| Compound | Space group | Case | Method | Remark | Mean electron effective mass [m_e] |
|---|---|---|---|---|---|
| corundum-type Mg4Ta2O9 | P-3c1 | - | DFT (PBEsol) | - | 1.11 |
| CaGaGeH | P3m1 | under biaxial strain of +1% in the (0001) plane | revPBE | - | 0.21 |
| ScOBiS2 | P4/nmm | - | PBE+D3(BJ)-ATM | doubtful: the k-points may have missed a band edge, or a crossing of bands | 0.22 |
| delafossite CuTaN2 | R-3m | -0.8% biaxial strain in the (10-10) plane | DFT (PBE) | doubtful | 0.39 |